{"compound": "ferroelectric o-phase (Pca21) Hf₀.₅Zr₀.₅O₂ (001) layer between two grounded Ti-terminated TiN (111) contacts", "system": "8 cation planes thick, ordered alloy, rock-salt TiN strained to fit the film, abrupt single-domain model, polarization counted from cubic fluorite, with Ti in place of all the outermost cations at its top interface", "method": "RPBE on r²SCAN+rVV10 geometries", "remark": "not checked against measurements; sensitive to spin; electrons in the film probably pin an interface's barrier", "shift in the average of the top and bottom electron barriers on switching the polarization from down to up [eV]": -0.08}
{"compound": "near-interfacial V_O defect with one H atom added, a-HfO₂ on a-SiO₂", "system": "0.8 Å into the a-SiO₂ from interface 1", "method": "r2SCAN", "remark": "one site in one model; a nearby site is lower; a lower state of another sort isn't counted; the passivant doesn't stay bonded at the defect; not checked against measurements", "Eb(H) at EF = EV of a-HfO₂ (vs. free H atom, Eb > 0 means bound) [eV]": 4.13}
{"compound": "amorphous-phase Si₂N₂O", "system": "reaction Si-N + CH3OH → Si-OCH3 + H-N of one molecule with one Si-N bond, one representative bond, length 1.69 Å, reacting Si center with 1 O and 3 N neighbors, departing N with 3 Si at 90° and 156° relative to the bond", "method": "PBE0-D3(BJ) on r²SCAN+rVV10 geometries", "remark": "a learned potential made the glass; the attacked bond doesn't fully break", "theoretical electronic gap of the cell at k = 0 in the transition state (TS) [eV]": 5.05, "theoretical Eg(Γ) of the product cell [eV]": 5.02}
{"compound": "hydroxylated m-HfO₂(001) at a bridging OH coverage of 7.6 nm⁻²", "system": "surface O atom (bonded to 2 Hf; accepting an H bond from N; 0.6 Å below the adsorbate-free surface's top heavy atom) beside reacted Zr(NMe2)4 (turned into C8H26N4Zr (with H2 from the slab, on O)), 0.95 nm⁻² coverage", "method": "PBEsol ΔSCF on r²SCAN+rVV10 geometries", "remark": "its lab check passed, but had no case like this; other products may be lower", "O 1s core ionization energy (relative to the vacuum level of the surface with no adsorbate, calibrated using one experimental peak) [eV]": 534.64, "O 1s CLS relative to the substrate component [eV]": -0.77}
{"compound": "the reaction Ru(EtCp)(dmpd)* → Ru(dmpd)* + (EtCp)* on Ru(10-15) precovered with 5.9 O per nm²", "system": "1.69 nm² cell, dmpd: 2,4-dimethylpentadienyl", "method": "harmonic transition-state theory on RPBE//rev-vdW-DF2", "remark": "the layer rearranges into a higher form than its reference, and a lower one may exist; the barrier may be far too high, as the path may not begin at the reactant's lowest pose; the search may have missed a lower arrangement of the layer; may be too fast, as any rise to the separated fragments isn't counted", "log10 of the forward rate coefficient in s⁻¹ at 200 °C": -9.4, "log10 of the forward rate coefficient in s⁻¹ at 300 °C": -5.4, "log10 of the forward rate coefficient in s⁻¹ at 400 °C": -2.5}
{"compound": "clean (111) surface of iridium", "system": "band of the antisymmetric Si-C stretch of CH3 bonded to Si (mixed with the rock of CH3 bonded to Si; 2 modes per cell) at the reacting site after the step SiHMe3 → SiMe3* + H*, 1.0 nm² surface cell", "method": "rev-vdW-DF2", "remark": "the product may have lower forms", "mean length of the bonds involved in the stretch [Å]": 1.891}
{"compound": "dimolybdenum nitride", "space_group": "#141", "system": "Crᵢ migration", "method": "r2SCAN", "q_Bader(Cr) at the transition state [e]": 0.16, "m_Cr at the TS [Bohr magnetons]": 0, "relaxation volume at the saddle point [Å3]": 15.1, "shortest Cr-N interatomic distance at the saddle point [Å]": 2.13, "shortest Cr-Mo interatomic distance at the saddle point [Å]": 2.20}
{"compound": "β-Ga2O3", "space_group": "C2/m", "system": "Zn on Ga's site, on the Ga site with 4 O neighbours at a mean 1.84 Å, net spin 2 μB at charge +1 and 1 μB at charge 0, in a metastable form at charge 0", "method": "DD-r²SCAN", "remark": "the host also self-traps holes; from an extrapolated curve; such barriers missed their lab check, and real ones can be far lower", "classical barrier for hole capture at charge state 0 (configuration-coordinate diagram) [eV]": 0.02}
{"compound": "clean (110) surface of tungsten", "system": "surface W atom (bonded to 10 W, and to Cl of the adsorbate; level with the adsorbate-free surface's top heavy atom; one of 8 alike) beside reacted SnCl4 (split into Sn (on W) and 4 × Cl (on W)), 0.88 nm⁻² coverage", "method": "r²SCAN on r²SCAN+rVV10 geometries", "remark": "other products may be lower", "initial-state Bader charge of W (no core hole) [e]": 0.23, "q_Bader(W) with the core hole (hole charge included) [e]": -0.34, "difference between the highest and lowest initial-state W 4f7/2 shifts of like atoms [eV]": 0.15}
{"compound": "GeO2 on Ge(001)", "system": "Ge atom (bonded to 4 O at 1.72 to 1.74 Å; 3.7 Å from the defect's centre; 3.1 Å into the amorphous GeO2 from the interface) at interstitial H (charge -1; 3.9 Å into the amorphous GeO2 from the interface) in a stack", "method": "HSE06 ΔSCF", "remark": "atoms' shifts narrowly missed their lab check; one small model of the interface; a bond of the stack has broken", "Ge 2p binding energy shift with respect to the same atom without the defect [eV]": -0.18}
{"compound": "β-Si3N4(0001) with 6.0 F and 6.0 NH per nm²", "system": "etch step (*N)2SiF2 + Cl(g) → (*N)SiClF2 + *N• (Cl• breaking the Si-N back bond, from the Si side; once the site has reacted with 1 HF; the site also has a dative bond to *NH2), 1.50 nm² cell", "method": "r²SCAN+rVV10", "remark": "this method missed its lab check on barriers; any barrier to the etchant's arrival is left out; semilocal DFT tends to lower or remove radicals' barriers; the saddle covers only a later part of the step; the saddle may be that of another motion; without the halogen atom's spin-orbit coupling", "transition-state energy relative to the separated reactants [eV]": -0.23}
{"compound": "rutile GeO2", "space_group": "P42/mnm", "system": "W on Ge's site", "method": "DD-RSH-CAM", "remark": "a further charge may be stable", "highest thermodynamically stable charge state [e]": 2, "lowest stable defect charge state [e]": 0.00}
{"compound": "amorphous phase of In-Ga-Zn-O with 2:1:2 cation stoichiometry", "system": "H atom (neighbours Zn at 1.62 Å (which has 3 O), In at 2.04 Å (5 O), In at 2.29 Å (3 O); nearest O at 2.62 and 2.84 Å) at an O vacancy holding one H (charge -1; as H on metal; the missing O was bonded to 3 In and 1 Zn; nearest metals In at 1.8 Å, In at 2.2 Å, Zn at 2.2 Å, In at 2.3 Å and Zn at 3.7 Å)", "method": "HSE06 on r²SCAN geometries", "remark": "such values missed their lab check, which had only other elements; a learned potential made the glass; it may ionize in a larger cell; metals trap two of the electrons, and in HSE06 such forms are almost never as stable as charge +1", "NQCC C_Q for ²H [MHz]": 0.049, "η (EFG)": 0.74}
{"compound": "amorphous In-Zn-O with In:Zn = 2:1", "system": "O atom (bonded to 2 In and 2 Zn; 2.90 Å from the defect) at interstitial H (charge -1; as H on metal; nearest metals Zn at 1.7 Å, In at 2.1 Å, In at 3.0 Å, Zn at 3.3 Å and In at 3.9 Å)", "method": "r2SCAN", "remark": "not checked against measurements; a learned potential made the glass; usually not the lowest form at this charge; without the cell's charged background, about 0.2 eV higher per unit of positive charge; with the core hole its sign may differ", "O 1s XPS binding energy shift (initial-state approximation) referenced to the mean of all O sites in the defect-free film [eV]": -0.09, "O 1s binding energy shift without final-state effects, relative to the same atom in the absence of the defect [eV]": 0.07}
{"compound": "monoclinic zirconium(IV) oxide", "space_group": "#14", "system": "C-for-O substitution paired with a Ga-for-Zr substitution, q = 0, S = 1/2, 3-fold coordinated O site with a mean Zr–O distance of 2.09 Å, approximate C1 symmetry", "method": "PBEsol on HSE06 geometries", "remark": "this charge is never the stable one", "net unpaired spin on all carbon atoms combined [electrons]": 0.66, "net unpaired spin on all gallium atoms combined [electrons]": 0.01, "net unpaired spin on all oxygen atoms combined [electrons]": 0.24, "net unpaired spin on all zirconium atoms combined [electrons]": 0.09}
{"compound": "α-GeSe", "space_group": "Pnma", "system": "Be on Ge's site", "method": "r²SCAN+rVV10", "d_min(Be–Se), q = 0 [Å]": 2.12, "Be dopant offset from the lattice site at q = 0 [Å]": 1.00}
{"compound": "a-SiO₂ with 4.1 OH/nm²", "system": "etch step (*O)2Si(OH)2 + HF(g) + HF(g) → (*O)2SiF(OH) + HF(g) + H2O(g) (HF replacing OH, with a second HF as the proton's relay), initial first coordination shell of one Si: four O neighbors at 1.60, 1.63, 1.64, 1.64 Å, in-plane cell area 1.45 nm²", "method": "transition-state theory on ωB97M-V//r²SCAN+rVV10", "remark": "r2SCAN+rVV10 missed its lab check on barriers; a higher saddle may lie on the way; one patch of a glass that a learned potential made; one site of one small amorphous model; the products lie above the transition state; the surface is metastable, as it has a lower form", "lg(k/s⁻¹) at 25 °C, reactant already adsorbed": 0.2, "lg(k/s⁻¹) at 250 °C, reactant already adsorbed": 5.2, "lg(k/s⁻¹) at 600 °C, reactant already adsorbed": 7.9}
{"compound": "wurtzite gallium mononitride", "system": "As-for-N substitution paired with a Be-for-Ga substitution, most stable geometry for each charge state", "method": "HSE06", "remark": "not checked against measurements", "algebraically smallest eigenvalue of Pij, the elastic dipole tensor, in the +1 charge state with EF at the valence-band edge (positive if the crystal expands) [eV]": -0.4, "second-largest principal value of the elastic dipole tensor Pij at q = +1 with the Fermi level at the valence band edge (positive sign for expansion) [eV]": 14.4, "P1 in the +1 charge state for EF = Ev (elastic dipole principal values ordered P1 ≥ P2 ≥ P3, positive for dilatation of the crystal) [eV]": 19.5}
{"compound": "c-diindium trioxide", "system": "F-for-O substitution paired with a Zn-for-In substitution, charge +1, spin 1/2, on the In site with 6 O at a mean 2.19 Å, about C1 symmetry, nucleus: F with 3 In at 2.18 to 2.35 Å, part of the defect, 3.65 Å from the atom with the most spin", "method": "HSE06", "remark": "in a test radical the isotropic part was over 25% off the all-electron value", "smallest-magnitude principal value of the ¹⁹F hyperfine tensor [MHz]": -5.14, "middle-magnitude ¹⁹F HFC tensor principal component [MHz]": -5.80, "¹⁹F hyperfine A-tensor eigenvalue with the largest absolute value [MHz]": -6.48, "core spin-polarization component of the ¹⁹F isotropic HFCC [MHz]": 0.84}
{"compound": "B1 magnesium monoxide", "system": "Ga-for-Mg substitution paired with a Mg-site vacancy, charge +2, spin 3/2, about C2v symmetry, nucleus: O with 5 Mg at 2.13 to 2.23 Å, with the most spin, mean of 2 alike", "method": "PBEsol on HSE06 geometries", "¹⁷O A_iso [MHz]": -7.89, "¹⁷O anisotropic HFCC A_aniso (A∥ = A_iso + 2A_aniso) [MHz]": -22.2, "¹⁷O quadrupole coupling constant [MHz]": -7.68, "net spin within the atom's Voronoi cell [electrons]": 0.501}
{"compound": "α-aluminum(III) oxide", "system": "C-for-O substitution paired with a C-for-O substitution, charge 0, spin 1, about C1 symmetry, nucleus: Al with 3 O at 1.77 to 1.83 Å and 2 C at 1.94 to 1.98 Å, 1.94 Å from the atom with the most spin", "method": "HSE06", "remark": "the isotropic part lacks core polarization", "²⁷Al principal hyperfine constant Aii (smallest in magnitude) [MHz]": -6.13, "intermediate-magnitude principal value of the ²⁷Al hyperfine tensor [MHz]": -8.37, "aluminum-27 A-tensor principal value with the largest magnitude [MHz]": 13.7}
{"compound": "reaction Mo((CH3)3CN)2(N(CH3)2)2* → Mo((CH3)3CN)2(N(CH3)2)* + N(CH3)2* on Si-terminated tetragonal MoSi2(112) precovered with 4.8 CH3 per nm²", "system": "supercell area of 1.65 nm²", "method": "optB88-vdW//rev-vdW-DF2", "remark": "the same calculation in rev-vdW-DF2 missed its lab check on clean surfaces' barriers; the surface itself rearranges; the layer rearranges into a higher form than its reference, and a lower one may exist; the clean surface was searched harder than the layer; it binds differently on the clean surface", "TS energy shift, covered minus clean surface, gas-referenced [eV]": 3.90}
{"compound": "amorphous In-Ga-Zn oxide (In:Ga:Zn = 1:3:6)", "system": "O atom (neighbours Ga at 1.82 Å (which has 4 O), Zn at 1.98 Å (4 O), In at 2.06 Å (4 O)), defect-free, quenched sample 7, 1 eV broadening, energy scale calibrated to ZnO's measured peak", "method": "r²SCAN with a full core hole", "remark": "such values missed their lab check; a learned potential made the glass", "O K-edge absorption threshold (taken at a cross-section of 0.25 Mb) [eV]": 532.02, "O K-edge absorption centroid position in the 528–548 eV window [eV]": 538.44, "E_peak (O K-edge XAS, peak 1 of 2) [eV]": 534.1, "O K-edge XAS peak position (peak 2 of 2) [eV]": 535.9}
{"compound": "AlSc", "space_group": "#221", "system": "Al vacancy migration, self-diffusion, rich conditions limited only by precipitation of the pure elements or spontaneous vacancies, not by secondary compounds", "method": "r2SCAN", "remark": "this method missed its lab check; the whole cell distorts, so it may depend on the cell's size; an upper bound; diffusion in real samples may be far faster", "activation energy of diffusion with equilibrium vacancies, Sc-rich [eV]": 3.18, "activation energy of diffusion with equilibrium vacancies, Al-rich [eV]": 4.17}